Calculated properties

| crystal | symmetry | theory | remark | highest zone-center phonon [cm⁻¹] |
|---|---|---|---|---|
| RuWO4 | Cmmm | PET-MAD-S 1.6 (machine-learned potential) | without LO-TO splitting | 718 |
| WMoO4 | Cm | PBE+D3(BJ) | without LO-TO splitting | 710 |
| Ni2Fe | P2/m | EAM (force field) | without LO-TO splitting | 466 |
| ordered AgGa0.5Al0.5O2 | P-3m1 | SevenNet-l3i5 (machine-learned potential) | without LO-TO splitting | 676 |
| NiCoFe | P2/m | EAM (force field) | without LO-TO splitting | 308 |
| ordered In0.25Ga0.75Se | Cm | SevenNet-0+D3(BJ) (machine-learned potential) | without LO-TO splitting | 275 |
| CaZrO3 | P3m1 | DFT (LDA) | without LO-TO splitting | 630 |
| ordered GeSe0.5Te0.5 | Cm | PET-OMat-S (machine-learned potential) | without LO-TO splitting | 185 |